MgBi4O8 (P-1) | r2SCAN | ν of the strongest IR band 387 cm^-1 | infrared intensity IIR of the strongest IR-active phonon 1535 km/mol | total infrared absorption intensity 13584 km/mol | highest infrared-active longitudinal optical mode frequency 600 cm^-1
RuLi2F6 (P42/mnm) | r2SCAN | theoretical minimum direct band gap 0.81 eV